Crystal  Symmetry  Theory  Remark  Magnetic moment [μB per atom]
tetragonal Rb$_{3}$NiF$_{5}$ (rubidium nickel fluoride)  P4/mmm  r²SCAN+U  -  0.00
trigonal MgMn$_{5}$Te$_{8}$ (magnesium manganese telluride)  P$\bar{3}$m1  r²SCAN+rVV10  the magnetic order is undecided  0.34
cubic BF$_{4}$Na  P$\bar{4}$3m  r²SCAN  -  0.00
tetragonal Fe$_{2}$BeB$_{2}$ (iron beryllium boride)  P4/mbm  GGA-PBEsol  -  0.39
AlCs2EuO4  I-4, No. 82  r²SCAN  the magnetic order is undecided  0.75
Ni2MoGa  I4/mmm  GGA-PBE  -  0.00
monoclinic MnPt$_{2}$B (manganese platinum boride)  C2/m  GGA-PBE  -  0.00
tetragonal SrBe$_{2}$N$_{2}$ (strontium beryllium nitride)  P4/mbm  r²SCAN  -  0.00
rhombohedral InCr$_{2}$VS$_{6}$ (indium chromium vanadium sulfide)  R$\bar{3}$  r²SCAN+rVV10  -  0.80
monoclinic Sr$_{2}$Br$_{3}$ (strontium bromide)  C2/m  HSEsol  -  0.00
NaTi2Cd2C  P63/mmc  r²SCAN  -  0.00
trigonal Hf$_{2}$WC$_{3}$ (hafnium tungsten carbide)  P$\bar{3}$m1  r²SCAN  -  0.00
CaGd2NTl  Imma, No. 74  r²SCAN  -  0.00
orthorhombic BaCdH$_{4}$ (barium cadmium hydride)  Cmc2$_{1}$  r²SCAN  -  0.00
cubic GdPaIr$_{4}$ intermetallic  F$\bar{4}$3m  r²SCAN  the magnetic order is undecided  1.23
tetragonal Mg$_{2}$CdZn$_{2}$Te$_{5}$ (magnesium cadmium zinc telluride)  I$\bar{4}$m2  HSEsol  -  0.00
orthorhombic LaCu$_{4}$Si$_{2}$ (lanthanum copper silicide)  Cmmm  r²SCAN  -  0.00
tetragonal SrBe$_{2}$P$_{2}$ (strontium beryllium phosphide)  I4/mcm  HSEsol  -  0.00
Rb3U3Se2S4  C2/m  GGA-PBE  -  0.75
tetragonal F$_{5}$Li$_{5}$Ni$_{2}$O$_{2}$  I4/mmm  r²SCAN+U  -  0.00
rhombohedral MgFe$_{2}$PdO$_{6}$ (magnesium iron palladium oxide)  R3  r²SCAN+U  -  0.00
trigonal KTaF$_{6}$ (potassium tantalum fluoride)  P312  r²SCAN0  -  0.00
monoclinic ClMoS  P2$_{1}$/m  r²SCAN+rVV10  -  0.00
cubic Sr$_{2}$OsH$_{6}$ (strontium osmium hydride)  Fm$\bar{3}$m  GGA-PBE  -  0.00